First-principles data

* silver zinc phosphate (P2_1/c, no. 14), missing O atom, site 4e at 0.35 0.67 0.12, in the growth that favours it most: r2SCAN with HSE06 band edges (remark: further charges may be stable) ΔHf (EF = E_VBM + Eg/2) 2.91 eV
* BaGa(BO3)F2 (P6_3/m, no. 176), N at the O position, in the growth that favours it most: r2SCAN with HSE06 band edges (remark: further charges may be stable) ΔHf (EF = E_VBM + Eg/2) 2.44 eV
* Cu2CdSnTe4 (I-42m), Al on Sn's site, in the growth that favours it most: r2SCAN+rVV10 with HSE06 band edges ΔHf (EF = E_VBM + Eg/2) 0.07 eV
* GST124 (R3m, no. 160), antisite Te on the Ge sublattice, in the growth that favours it most: r2SCAN+rVV10 with HSE06 band edges (remark: further charges may be stable) ΔHf (EF = E_VBM + Eg/2) 1.26 eV